First-principles data

Within HSE06@PBE, the (11-20) surface of hexagonal ZnTe (space group #186) (film thickness 8.6 Å) is found to have an electron affinity χ of 2.9 eV. As measured, ZnTe (cubic, F-43m) has an electron affinity of 3.53 eV (298 K).
Within HSE06@PBE, the (10-11) surface of corundum-type In<sub>2</sub>S<sub>3</sub> (film thickness 5.5 Å) is found to have an electron affinity χ of 4.5 eV.